DFT results

Formula, Case, Method, Result
gaseous [Cu(NH2)]2, -, PBE0-D3(BJ), "Cu-N bond distance, center to ligand 1.973 Å; intrinsic atomic orbital charge on the central Cu 0.56 e; QTAIM atomic charge q(Cu) at the central atom 0.50 e; distance between the two central atoms 2.287 Å"
gaseous Cu(nacnac)(PH3), "nacnac: N,N'-dimethyl-2,4-pentanediiminato", PBE0-D3(BJ), "Cu-N bond distance, center to ligand 1.922 Å; Cu-P bond distance, center to ligand 2.121 Å; intrinsic atomic orbital charge on the central Cu 0.66 e; QTAIM atomic charge q(Cu) at the central atom 0.51 e"